Simulation summary

orthorhombic BaLaAuSe2S in Cmcm, electron carriers / HSE06 + SOC / Seebeck coefficient at 600 K (doping 1e+18 per cm³): -565 μV/K / Seebeck coefficient at 600 K (doping 1e+19 per cm³): -369 μV/K / Seebeck coefficient at 600 K (doping 1e+20 per cm³): -188 μV/K / Seebeck coefficient at 600 K (doping 1e+21 per cm³): -60 μV/K
tetragonal Ba5Au2O8 in I4/mmm, free holes / r2SCAN + SOC / Seebeck coefficient at 600 K (doping 1e+18 per cm³): 724 μV/K / Seebeck coefficient at 600 K (doping 1e+19 per cm³): 526 μV/K / Seebeck coefficient at 600 K (doping 1e+20 per cm³): 330 μV/K / Seebeck coefficient at 600 K (doping 1e+21 per cm³): 150 μV/K
Cu2BeSnTe4 in I-4, holes / r2SCAN + SOC (remark: The undoped crystal's own electrons and holes change the coefficient by 10 μV/K or more up to 10¹⁸ per cm³ at 300 K, up to 10¹⁹ at 600 K and up to 10²⁰ at 900 K, and the second set's often at heavier doping and lower temperature too. Those values, of which some even have their sign reversed, hang on the gap, and on giving electrons and holes the same relaxation time. r2SCAN usually makes a gap too narrow. HSE06 gives these bands a gap of 0.57 eV) / Seebeck coefficient at 600 K (doping 1e+18 per cm³): -39 μV/K / Seebeck coefficient at 600 K (doping 1e+19 per cm³): 79 μV/K / Seebeck coefficient at 600 K (doping 1e+20 per cm³): 164 μV/K / Seebeck coefficient at 600 K (doping 1e+21 per cm³): 68 μV/K
cubic MgZn3S4 in P-43m, electron carriers / HSE06 + SOC / Seebeck coefficient at 600 K (doping 1e+18 per cm³): -388 μV/K / Seebeck coefficient at 600 K (doping 1e+19 per cm³): -200 μV/K / Seebeck coefficient at 600 K (doping 1e+20 per cm³): -64 μV/K